First-principles data

According to SevenNet-l3i5 (machine-learned potential), Ti2Pd2GeSi (space group R3m, No. 160) has an isotropic shear modulus μ (Hill approximation) of 38.18 GPa, an E_Hill of 104.8 GPa, a C11 of 194.3 GPa, a C12 of 113.8 GPa, a C13 of 107.1 GPa and a C33 of 195.8 GPa. According to optPBE-vdW, B2Cl3I3 (space group P-6, No. 174) has an isotropic shear modulus μ (Hill approximation) of 2.72 GPa, an E_Hill of 7.05 GPa, a C11 of 12.01 GPa, a C12 of 1.90 GPa and a C13 of 3.96 GPa.